A scandium dopant on a zinc site (Sc(Zn)) in zinc-blende ZnSe (F-43m) (under the most favourable growth conditions for the dopant, Δμ_Sc = -2.38 eV and Δμ_Zn = 0 eV relative to the elemental phases) was studied in r2SCAN with HSE06 band edges (remark: not checked against measurements), where its formation energy in the +1 charge state with the Fermi level at the valence band maximum equals -0.57 eV, its formation energy in the -1 charge state with the Fermi level at the valence band maximum equals 4.79 eV and its energy of defect formation with the Fermi level at the gap centre equals 0.64 eV. The reaction SnCl2(g) + H* → SnHCl2* (insertion in a surface bond) at a surface Ge atom on Ge(001) surface with a 2×1 surface unit cell and H termination (periodic surface cell, 2.56 nm²) was studied in r2SCAN+rVV10, where its ZPE(TS) − ZPE(adsorbed state) equals -0.04 eV, its ZPE correction to the transition state energy, referenced to the separated reactants equals -0.04 eV, its change in the pre-reaction adsorption energy on including ZPE equals 0.01 eV and its ZPE contribution to the overall reaction energy, from the separated reactants to the product equals 0.01 eV. A vacant oxygen site complexed with the hydrogen interstitial (Va(O)–H(i)) in anatase TiO2 (I4_1/amd) (charge +1, C2v symmetry, atom: the defect's H, with 3 Ti and 2 O as neighbours) was studied in r²SCAN (remark: the H fills the vacancy), where its largest principal self-force constant with all other atoms frozen equals 5.97 eV/Å², its middle eigenvalue of the on-site force-constant matrix with all other atoms held fixed equals 3.82 eV/Å², its on-site force constant along the softest direction (all other atoms fixed) equals 1.82 eV/Å² and its H − D isotopic difference in harmonic zero-point vibrational energy (ZPVE) equals 53 meV. Within RPBE//rev-vdW-DF2, Ni(CH2CHCH2)Cp adsorbed on Al/Ni-terminated NiAl(110) precovered with 3.0 (Cp) per nm² (cell cross-section 1.64 nm^2) (remark: the same calculation in rev-vdW-DF2 missed its lab check on clean surfaces) is found to have a ΔE_form vs. gas-phase CpNi(CH2CHCH2) of 0.38 eV.